HSE06-D3(BJ)//r2SCAN+rVV10 run on amorphous SiO2 with 4.1 OH per nm², Mo(CO)6 adsorbed on a full inhibitor layer of CF3COOH (bound by CF3COOH + OH* → C2O2F3* + H2O; 3.4 per nm²), less one molecule per cell,, 1.45 nm² cell (remark: not checked against measurements; one patch of a glass that a learned potential made; the slab has a lower form) finished: molecular adsorption energy (negative if bound) = -0.62 eV